Calculated properties

bare Ge(100), with buckled dimers (p(2×2)), Al atom (bonded to O and 2 C, and to Ge of the surface) of intact adsorbed AlMe2(OiPr), coverage 0.78 per nm² / r2SCAN on r2SCAN+rVV10 geometries / Bader charge of Al (ground state): 2.26 e / Bader charge of Al (with the core hole, counting its charge): 2.02 e / adsorbate's gain of Bader electrons with the core hole (which overstates the charge transfer): 0.69
amorphous indium gallium zinc oxide with an atomic ratio of In:Ga:Zn = 3:1:1, O atom (bonded to 1 In, 1 Ga and 1 Zn at 1.88 to 2.10 Å), pristine, quenched model 8 / LAK on r2SCAN geometries (remark: such values missed their lab check; a learned potential made the glass) / quadrupole coupling C_Q of ¹⁷O: 3.08 MHz
the gas-phase ligand exchange Hf(N(CH3)2)4 + SiCl4 → Hf(N(CH3)2)3Cl + SiCl3N(CH3)2 / transition-state theory with Eckart tunneling on PW6B95-D3(BJ)//ωB97X-D3(BJ) (remark: not checked against measurements; a far lower saddle may exist; overstated, as the saddle lies below the reactants) / log10 of the rate constant in cm³ molecule⁻¹ s⁻¹ (100 °C, high-pressure limit): -9.8 / log10 of the rate constant in cm³ molecule⁻¹ s⁻¹ (200 °C, high-pressure limit): -11.0 / log10 of the rate constant in cm³ molecule⁻¹ s⁻¹ (300 °C, high-pressure limit): -12.0 / log10 of the rate constant in cm³ molecule⁻¹ s⁻¹ (400 °C, high-pressure limit): -12.6
reaction Al(CH3)* → Al* + CH3* on Al/Co-terminated CoAl(110) precovered with 7.7 Al(CH3) per nm², supercell area of 0.91 nm² / r2SCAN+rVV10//rev-vdW-DF2 (remark: this method puts whole depositions too far uphill; the slab's lower magnetic state isn't used) / reaction energy (each species adsorbed separately): 2.20 eV
step cyclo[C(CH₃)(SiI₃)CHCHCHCH]* → cyclo[C(CH₃)(SiI₂)CHCHCHCH]* + I* on silicon-terminated HfSi(210) (axes b < c < a) / RPBE//rev-vdW-DF2 (remark: the barrier may be too low, as DFT didn't follow the whole path; it probably has a faster way to split; the top lies below the separated reactants or products) / energy of the transition state relative to the gas-phase reactant: -0.12 eV
hydroxylated rutile SnO₂(110) with terminal OH at 4.7 nm⁻² and bridging OH at 4.7 nm⁻², reaction O-H* + TiCl4 → O-TiCl3* + HCl (first ligand exchange), 1.29 nm² supercell / transition-state theory on HSE06-D3(BJ)//r2SCAN+rVV10 (remark: r2SCAN+rVV10 missed its lab check on barriers; sensitive to the slab's thickness; the saddle may be that of another motion) / log10 of the rate constant of crossing the barrier in s⁻¹ (from an intermediate, 100 °C): 1.7 / log10 of the rate constant of crossing the barrier in s⁻¹ (from an intermediate, 200 °C): 4.4 / log10 of the rate constant of crossing the barrier in s⁻¹ (from an intermediate, 300 °C): 6.2 / log10 of the rate constant of crossing the barrier in s⁻¹ (from an intermediate, 400 °C): 7.5
cubic SiC (F-43m, #216), B_C at the C core of the Lomer edge dislocation, Burgers vector 1/2⟨110⟩, line along ⟨110⟩, glide plane (001), core structure: 5/7 ring, one defect per 12.3 Å of line / dielectric-dependent r2SCAN hybrid on r2SCAN geometries (remark: the same calculation in r2SCAN missed its lab check in Si; the crystal between the cell's cores is strongly sheared) / binding energy to the dislocation (positive if they attract, Fermi level at mid-gap, charge 0 at the core and -1 in the bulk): 1.08 eV
gas-phase protolysis MoHCp2(OH) + H2O → MoCp2(OH)2 + H2 / ωB97M-V//ωB97X-D3(BJ) (remark: this method missed its lab check on activation energies) / activation enthalpy at 298 K (from separated reactants, singlet path): 190.7 kJ/mol
bare Al(111) surface, C atom (bonded to H, 2 C and Co; one of 2 alike) of intact adsorbed CoCp(CO)2, at a coverage of 0.91/nm² / RPBE ΔSCF on r2SCAN+rVV10 geometries (remark: its lab check passed, but had no case like this; partly dissociated, with a bond stretched by over 18%) / core-level C 1s binding energy (from the Fermi level, calibrated to one measured line): 284.24 eV
V_O–N complex near the a-HfO₂/a-In₂O₃ interface, 5.4 Å deep in a-HfO₂, measured from interface 1 / TASK (remark: one site in one model; a metastable level in HSE06; the defect moves or rebonds away from this site; includes a wider rearrangement of the stack; the same calculation in HSE06 missed its lab check) / transition level above valence band of amorphous In2O3 (+2/+1): 0.79 eV / transition level above valence band of amorphous In2O3 (+1/0): 1.58 eV
TMS-capped α-cristobalite SiO₂(101) with 2.4 nm⁻² OSi(CH3)3 and 2.4 nm⁻² OH, recoil ejection of OH from the surface, whole OH group kicked along the outward surface normal, 1 O–Si bond to the surface, group's O atom 4.38 Å below the topmost atom, 1.63 nm² cell, 0 K / r2SCAN molecular dynamics (remark: not checked against measurements) / outward kinetic energy left to the OH once it has escaped (estimated after a recoil of 7.402 eV): 0.23 eV / outward kinetic energy left to the OH once it has escaped (estimated after a recoil of 8.72 eV): 1.83 eV
amorphous indium gallium zinc oxide with an atomic ratio of In:Ga:Zn = 5:1:6, metal with a share of the trapped electrons at an O vacancy (charge 0) / r2SCAN ΔSCF (remark: not checked against measurements; a learned potential made the glass; some sites may ionize in a larger cell; some sites include a lasting rearrangement of the glass) / core-level Ga 2p binding-energy shift (relative to its element's mean in the defect-free film, mean over 7 sites where that is Ga): -0.44 eV / core-level Ga 2p binding-energy shift (relative to its element's mean in the defect-free film, lowest of 7 sites where that is Ga): -0.90 eV / core-level Ga 2p binding-energy shift (relative to its element's mean in the defect-free film, highest of 7 sites where that is Ga): 0.01 eV / scatter (1σ) of the core-level Ga 2p binding-energy shift (over 7 sites where that is Ga): 0.27 eV / core-level In 3d binding-energy shift (relative to its element's mean in the defect-free film, mean over 26 sites where that is In): -0.30 eV / core-level In 3d binding-energy shift (relative to its element's mean in the defect-free film, lowest of 26 sites where that is In): -0.76 eV
heavily As-doped γ-InSe (R3m), [As] = 5.3×10²⁰ cm⁻³ (3.12% of Se sites), bulk, supercell with neutral dopants, site next to 3 In in the lower (−z) half-layer, fixed undoped r2SCAN+rVV10 lattice, Wyckoff site symmetry 3m, spin-orbit coupling omitted / TASK on r2SCAN+rVV10 geometries (remark: the same calculation in HSE06 missed its lab check; another form is close in energy, and other methods may prefer it) / optical effective mass along c (undoped host with as many holes in rigid bands): 0.273 m_e / optical effective mass perpendicular to c (undoped host with as many holes in rigid bands): 1.32 m_e
the aqueous cleavage of the Si-O bond of SiF3-OSiH3 (a cluster model of SiO2) by water (helped by F⁻), 3 further explicit waters, etchant at 1 mol/L, associative path / ωB97M-V/SMD//B3LYP-D4 (remark: this method missed its lab check) / log10 of the second-order Eyring rate constant per bond in L mol⁻¹ s⁻¹ (25 °C, dilute limit): 8.8
reaction AlCpI* → AlI* + (Cp)* on Al/Cu-terminated θ-CuAl2(101) / RPBE//rev-vdW-DF2 (remark: this method puts whole depositions too far uphill) / reaction energy (each species adsorbed separately): -0.15 eV
amorphous indium gallium zinc oxide with an atomic ratio of In:Ga:Zn = 1:3:2, O atom (bonded to 1 In, 1 Ga and 2 Zn; 2.83 Å from the defect) at an O vacancy (charge +2; the missing O was bonded to 2 In and 1 Ga; nearest metals In at 2.2 Å, Ga at 2.8 Å, In at 3.0 Å, Zn at 3.2 Å and Ga at 3.3 Å) / LAK on r2SCAN geometries (remark: such values missed their lab check; a learned potential made the glass) / quadrupole coupling C_Q of ¹⁷O: 1.56 MHz
glassy GeSe₂, reaction Ge-Se + H2 → Ge-H + H-Se of one molecule with one Ge-Se bond, at a single typical bond 2.38 Å long, where the attacked germanium has 4 Ge–Se bonds and the leaving selenium has 2 Se–Ge bonds 80° apart, ahead of the molecule's arrival / r2SCAN+rVV10 (remark: a learned potential made the glass) / Bader charge of the attacked Ge: 1.00 e / Bader charge of the leaving Se: -0.50 e
vacuum-separated ZrO₂ (001) slab containing 6 cation layers and constructed from the monoclinic structure (space group P21/c), 2×1 cell, bare faces, 1 lanthanum in place of zirconium and 1 fluorine in place of oxygen per 54 Å² cell, dopants in the second cation layer / r2SCAN+rVV10 (remark: not checked against measurements; the k-mesh can miss a band edge) / ionisation energy (face near the dopants): 8.23 eV / ionisation energy (far face): 7.87 eV / electron affinity (face near the dopants): 4.17 eV / electron affinity (far face): 3.82 eV / theoretical band gap (counting any surface states): 4.05 eV
amorphous phase of InGaZnO₄ (270 K/ps quench), O atom (bonded to 2 In, 1 Ga and 1 Zn; 3.64 Å from the defect) at interstitial H (charge +1; as a hydroxyl; nearest metals Ga at 2.4 Å, Zn at 2.5 Å, Ga at 3.2 Å, Ga at 3.3 Å and In at 3.4 Å) / r²SCAN (remark: such values missed their lab check; a learned potential made the glass) / quadrupole coupling C_Q of ¹⁷O: 0.99 MHz / field-gradient asymmetry η: 0.72
rock-salt MgO with 2 Al and 2 Li on Mg sites in a 16-formula-unit supercell, most stable configuration found, fully relaxed, P4/mmm symmetry, pseudocubic a ≤ b ≤ c / LDA (remark: not checked against measurements) / lattice constant a: 4.095 Å / lattice constant b: 4.135 Å / lattice constant c: 4.135 Å / volume per formula unit: 17.51 Å³
amorphous indium gallium oxide with an atomic In:Ga ratio of 1:5, O atom (bonded to 1 In and 2 Ga; 2.75 Å from the defect) at interstitial H (charge -1; as a hydroxyl; nearest metals Ga at 2.6 Å, Ga at 2.7 Å, Ga at 2.8 Å, Ga at 2.9 Å and Ga at 3.0 Å) / r²SCAN (remark: such values missed their lab check; a learned potential made the glass; metals trap two of the electrons, and in HSE06 such forms are almost never as stable as charge +1; includes a lasting rearrangement of the glass) / quadrupole coupling C_Q of ¹⁷O: 6.08 MHz / field-gradient asymmetry η: 0.40
hexagonal La₂O₃ (P-3m1, #164), manganese substitutional on lanthanum (Mn_{La}), charge -1, spin 5/2, about C3v symmetry, nucleus: O with 5 La at 2.43 to 2.81 Å, 3.4 Å from the atom with the most spin, mean of 3 alike / HSE / isotropic ¹⁷O hyperfine coupling a: -0.84 MHz / axial ¹⁷O hyperfine coupling b (A∥ = a + 2b): -0.48 MHz / quadrupole coupling eQVzz/h of ¹⁷O: 1.19 MHz / field-gradient asymmetry η: 0.22 / net spin on the atom (in its Voronoi cell): 0.010 electrons / net s spin on the atom (in its PAW sphere): 0.001 electrons
F in a subsurface interstitial site of stepped Mo(321), 6 F* per cell, areal density 10.8 nm⁻², weakest-binding one moved to its minimum-energy site 2.15–4.3 Å under the surface, other F* staying adsorbed / rev-vdW-DF2 / height of F above the clean surface's top atoms: -3.91 Å / distance from F to the nearest Mo: 2.03 Å / distance from F to the nearest other F of the layer: 4.53 Å / Bader charge of F: -0.81 e
Si(111), with one OH on each top Si atom, band of the antisymmetric Si-C stretch of CH3 bonded to Si (mixed with the rock of CH3 bonded to Si; 2 modes per cell) at the reacting site after the step O-H* + SiMe3(NMe2) → O-SiMe3* + HNMe2, 1.2 nm² cell / GGA-PBEsol (remark: not checked against measurements; an idealized termination; the product may have lower forms; rough, from few k-points) / infrared intensity (per cell, summed over both in-plane directions): 1.5 km/mol